Computed values

crystal & space group & case & theory & remark & result & expt. \\
\hline
Ba8Ag2As2Se3S & P-4m2 & (201) surface & r2SCAN & - & surface energy 0.39 J/m2 & - \\
Be3Zn2MgTe6 & C2 & - & HSE06 & - & complexity factor of the holes in HSE06 1.8; hole mass in HSE06, in the lightest direction 0.46 mₑ; hole mass in HSE06, in the heaviest direction 0.50 mₑ; least vertical distance from the holes' band to the next, near its edge, in HSE06 0.01 eV; assured complexity factor of the holes in HSE06 1.8; assured density-of-states mass of the holes in HSE06 0.70 mₑ & - \\
CoGe4O10 & P4_2/mnm & - & r2SCAN+U & - & volume 9.2 Å³/atom & - \\
BaLaHOF2 & P4/nmm & - & G₀W₀@r2SCAN & - & theoretical excess of the least direct gap over the band gap by G0W0, before the exciton 0.54 eV & - \\
indium(I) bromide (InBr) & Cmcm & - & optB86b-vdW & - & energy of formation -0.70 eV/atom & formation enthalpy = -173.8 kJ/mol, or -0.9007 eV/atom (298 K) \\
zirconia (ZrO2) & Pbcn & - & r2SCAN & - & bulk modulus 142 GPa & ZrO2 (phase not stated): bulk modulus = 212 GPa \\
Pt5Mg3B & Pmc2_1 & - & r2SCAN & - & net moment 0.00 μB/atom & - \\
Y4Bi4AuRhSn6O28 & P1 & - & r2SCANh & - & largest atomic moment 0.46 μB; magnetisation 0.00 T & - \\
bismuth selenide (Bi2Se3) & C2/m & - & r2SCAN+rVV10 & - & energy of formation -0.41 eV/atom & Bi2Se3 (R-3m): formation enthalpy = -33.5 kcal/mol (298 K, high-temperature calorimetry) \\
Zn2MgCl6 & P-31m & - & r2SCAN+rVV10 & - & theoretical band gap 5.14 eV & - \\
B6AsP5 & P3m1 & - & r2SCAN & - & energy of formation -0.40 eV/atom & - \\
Mg2TiB4 & R-3m & - & r2SCAN & - & volume 10.8 Å³/atom & - \\
Al4Zn7Cd3Se15 & Cm & V_Cd× center, Cd-rich chemical potentials & r2SCAN & - & defect formation energy 0.15 eV & - \\
(10-14)-oriented calcite-type zinc carbonate surface & - & - & r2SCAN+rVV10 & - & semilocal ionisation energy 7.33 eV; semilocal electron affinity 2.93 eV & - \\
SnAg2Cl4 & Fmm2 & - & r2SCAN+rVV10 & - & bulk modulus 29 GPa & - \\
Ba3Tm4O9 & R32 & - & HSE06 & 4f levels left out & theoretical band gap 4.86 eV & - \\